4H-SiC in P6_3mc, complex of a substitutional Cl impurity at the C site and F in an interstitial position, 4H polytype, charge -1, spin 1/2, on the hexagonal site of C, about C1 symmetry, nucleus: Si with 4 C at 1.85 to 1.88 Å, 2.65 Å from the atom with the most spin / HSE06 hybrid DFT (remark: the isotropic part lacks core polarization) / ²⁹Si isotropic hyperfine coupling constant -43.7 MHz / axial component b of the ²⁹Si hyperfine tensor (A∥ = a + 2b) -1.29 MHz
diamond cubic Si, complex of substitutional Se and Cl in an interstitial position, charge 0, spin 1/2, about Cs symmetry, nucleus: Si with 3 Si at 2.33 to 2.36 Å and 1 Se at 2.46 Å, with the most spin, mean of 2 alike / PBEsol on HSE06 geometries (remark: probably depends on the cell's size; sensitive to the k-mesh; the isotropic part lacks core polarization) / ²⁹Si isotropic hyperfine coupling constant -3.45 MHz / axial component b of the ²⁹Si hyperfine tensor (A∥ = a + 2b) -4.52 MHz